DFT results

* ZnGaSi₅As₃ in Imm2, temperature: 300: Boltzmann equation in PET-MAD, on a structure that the potential relaxed and DFT didn't coherence fraction κC/κL at 300 K (MLIP, BTE) 0.42 %, 4ph share of the total scattering rate of heat-carrying phonons at 300 K (phonon BTE with an ML potential) 8.0 %, Λ at κ_cum/κL = 0.5 (MLP-based phonon BTE, 300 K) 103.9 nm, lattice thermal conductivity along the a axis at 300 K from the Boltzmann transport equation with a machine learning interatomic potential 22.91 W/mK, BTE-calculated LTC along the b axis at 300 K using a machine-learning force field (MLFF) 23.38 W/mK, MLIP-based BTE lattice thermal conductivity along c at 300 K 10.00 W/mK
* MgBe₂Cl₆ in Ibam: HSE06 net spin moment 0.00 μB/atom
* NaLi2Ba4AgB4S12 in P21: r2SCAN bulk modulus B0 31 GPa
* Lu5Y5Ni4Pt4Au2Sn2Bi4Sb4 in I-4: r2SCAN volumetric mass density 10.29 g cm⁻³, E_coh 4.87 eV/atom
* Sr2CdBi2 in Cmc21: r²SCAN+rVV10 average volume per atom 34.9 Å³ per atom
* Rb₂Na₂Sn₂Sb₂BrCl(112̄3) slab in R3m: r²SCAN+rVV10 (remark: may be polar) surface energy 0.49 J/m2
* TaW₂Si₆ in I4/mmm: Meep, on r²SCAN WGP extinction ratio at 365 nm 59.8 dB, wire-grid polarizer transmittance at 365 nm 57 %
* TlSn₂Br₅(001) slab in I4/mcm: r2SCAN (remark: may be polar) surface energy 0.30 J/m2